Simulation summary

* adsorbed CF4 on rutile TiO2(110) after chlorination to 2.6 terminal plus 2.6 bridging Cl per nm², adsorbed without dissociation, 0.87/nm²: r²SCAN+rVV10 closest bonding distance of adsorbate F to surface Ti 2.51 Å, largest C-F bond length change upon adsorption 0.029 Å
* octafluorocyclobutane adsorbed on bare C54-TiSi2(001), coverage 0.64 per nm², intact: rev-vdW-DF2 (remark: the thin slab distorts; the surface is metastable, as it has a lower form; at best metastable, as a reacted form is lower in r2SCAN+rVV10) closest bonding distance of adsorbate F to surface Ti 2.47 Å
* atomic F adsorbed on bare TiN(100), coverage 0.86 per nm²: rev-vdW-DF2 closest bonding distance of adsorbate F to surface Ti 1.83 Å